r²SCAN+rVV10 predicts that Cl2 In1 Tl1 [P4mm, tetragonal] has a hole mass (in the ab plane) of 2.2 m_e and a hole mass (along c) of 1.2 m_e.
r²SCAN gives Ag1 Al1 Se4 Zn2 [I-42m, tetragonal] a hole mass (in the ab plane) of 1.0 m_e and a hole mass (along c) of 0.78 m_e.
r²SCAN predicts that Ba1 O7 Pu2 Rb2 [I4/mmm, tetragonal] has a hole mass (in the ab plane) of 3.0 m_e.
r²SCAN+U+rVV10 gives Ti3OCl7 [Cm] a hole mass (along a) of 8.3 m_e and a hole mass (along b) of 19 m_e.
r²SCAN gives KAgRe2O8 [C2/m] a hole mass (along b) of 4.3 m_e.
r²SCAN gives Ge2 Hf1 O7 Sn1 [C2, monoclinic] a hole mass (at 2° from [101]) of 1.2 m_e, a hole mass (along b) of 3.8 m_e and a hole mass (at 20° from [10−1]) of 7.6 m_e.
r²SCAN+rVV10 predicts that C9H12N4S2 [Fdd2] has a hole mass (along a) of 1.5 m_e, a hole mass (along c) of 1.6 m_e and a hole mass (along b) of 13 m_e.
r²SCAN+rVV10 predicts that Cs3ScSe3 [C2/m] has a hole mass (at 5° from [10−1]) of 1.9 m_e, a hole mass (at 10° from [101]) of 2.6 m_e and a hole mass (along b) of 18 m_e.